Formula; Symmetry; Case; Theory; Remark; Result
B-tantalum pentoxide; -; -; r2SCAN, with faces that a learned potential relaxed and DFT didn't; -; formation energy of a 5 nm particle, from slabs that a learned potential relaxed and DFT didn't -2.968 eV per atom
In7SnCAs7S32; P1; (111) surface; r2SCAN+rVV10; -; surface energy 0.47 J/m2
Al3Ga5PdO14; P1, No. 1; -; r2SCAN; -; volume 9.5 Å³/atom
Ga2Al2GeSb2Te; P222; -; r2SCAN+rVV10; -; net moment 0.00 μB/atom
Mo7VGe6Si10; Pmma, No. 51; -; r2SCAN; -; volume 13.9 Å³/atom
(0001)-oriented SbSeO3F3 surface; P-3, No. 147; -; r2SCAN+rVV10; -; surface energy 0.10 J/m2
(10-11)-oriented SnCs2GeBr6 surface; R3, No. 146; -; r2SCAN+rVV10; -; surface energy 0.20 J/m2
trippkeite copper(II) metaarsenite; -; -; r2SCAN+U; -; bulk modulus 38 GPa
NaCrTiO4; P21/c; -; r2SCAN; -; volume 10.2 Å³/atom
Ga4Sb2O9; Pbam, No. 55; -; HSE06; -; energy of formation -1.73 eV/atom
CaAlSiN3 (CASN); Cc, No. 9; -; DD-r2SCANH; -; excess of the least direct gap over the band gap by DD-r2SCANH 0.03 eV
ThAl2SrO6; I4/mmm, No. 139; -; r2SCAN; -; "shear modulus 132 GPa; Young's modulus 323 GPa"
Cr3CoCl12; C2/m, No. 12; -; r2SCAN+U+rVV10; the magnetic order is undecided; "largest atomic moment 2.74 μB; magnetisation 0.30 T; lead of parallel spins over the best other order 0.0 meV per magnetic atom"
Sn2RuNiEr2SiTe; P4/nmm, No. 129; -; r2SCAN; -; volume 21.1 Å³/atom
AsS3; I213, No. 199; -; r2SCAN+rVV10; -; volume 25.1 Å³/atom
(001)-oriented AuW2Ti surface; P4/nmm, No. 129; -; r2SCAN; on (001), next to Au; "barrier to splitting gaseous H2O in r2SCAN 0.92 eV; barrier to splitting adsorbed H2O in r2SCAN 1.24 eV; transition-state energy for splitting H2O in r2SCAN 0.92 eV; energy of H2O's fragments side by side in r2SCAN 0.31 eV"
(121)-oriented Rh3CaSi2 surface; Imma, No. 74; -; r2SCAN; -; work function 4.29 eV
ZrCl2 (zirconium dichloride); P-1, No. 2; -; r2SCAN+rVV10; -; "shear modulus 23 GPa; Young's modulus 55 GPa"
MgAl2O4 spinel; Fd-3m; (100) surface; r2SCAN; -; ionization energy 6.52 eV
LaSr12Ba4AsS16; I4/m, No. 87; -; HSE06; -; "computed least direct gap 1.65 eV; computed band gap with spin-orbit coupling 1.63 eV"
LiCuMgSe2; P3m1; -; r2SCAN; -; bulk modulus 63 GPa
MnHf29N40; C2/m; -; r2SCAN; the magnetic order is undecided; net moment 0.04 μB/atom
Mn7NiO16; P2/m, No. 10; -; r2SCAN; -; "largest atomic moment 2.41 μB; magnetisation 0.00 T; lead of parallel spins over the best other order -50 meV per magnetic atom"
Cd(OH)Cl (cadmium hydroxychloride); R3m, No. 160; (11-20) face, against: Si; HSE06, as a correction to r2SCAN+rVV10; -; "ionisation energy by HSE06 7.93 eV; electron affinity by HSE06 3.91 eV"